Formula & Case & Theory & Remark & Atoms-in-molecules (AIM) charge of the reacting W atom at the transition state [e] & Atoms-in-molecules (AIM) charge of the reacting C atom at the transition state [e] & Atoms-in-molecules (AIM) charge of the reacting H atom at the transition state [e] \\
\hline
clean tungsten (110) surface & reaction Mo(C6H6)2 → C12H11Mo* + H* (by C-H scission) at a full inhibitor layer of butanethiol (bound by BuSH → C4H9* + S* + ½ H2; 2.7 per nm²), less one molecule per cell,, 1.48 nm² periodic slab model & r2SCAN+rVV10 & a spectator ligand has slipped on or left its metal; an unconfirmed saddle; the inhibitors move aside, over an unknown barrier & 0.33 & -0.47 & -0.12 \\